crystal	space group	theory	result
NbNiB3	Cmcm	r²SCAN	unscreened free-carrier plasma energy ħω_p 3.87 eV; lowest principal unscreened plasma frequency 3.49 eV; lowest-energy plasmon 23.51 eV; solar absorptance at zero transmittance 42 %; visible light transmission (VLT) through a 10 nm film 19 %; spectral width of the hyperbolic regime 0.00 eV
CuGeTe4	C2/m	r2SCAN+rVV10	unscreened free-carrier plasma energy ħω_p 6.79 eV; lowest principal unscreened plasma frequency 5.96 eV; lowest-energy plasmon 17.44 eV; plasmonic figure of merit −ε′/ε″ at 633 nm 2.1; solar absorptance at zero transmittance 19 %; visible light transmission (VLT) through a 10 nm film 29 %
LaRhIn2	Cmcm	r²SCAN	unscreened free-carrier plasma energy ħω_p 3.76 eV; lowest principal unscreened plasma frequency 3.66 eV; lowest-energy plasmon 12.55 eV; solar absorptance at zero transmittance 47 %; visible light transmission (VLT) through a 10 nm film 21 %; spectral width of the hyperbolic regime 0.00 eV
Hf3Ru2	P4/mmm	r²SCAN	unscreened free-carrier plasma energy ħω_p 3.49 eV; lowest principal unscreened plasma frequency 2.48 eV; lowest-energy plasmon 13.60 eV; solar absorptance at zero transmittance 45 %; visible light transmission (VLT) through a 10 nm film 21 %; spectral width of the hyperbolic regime 0.00 eV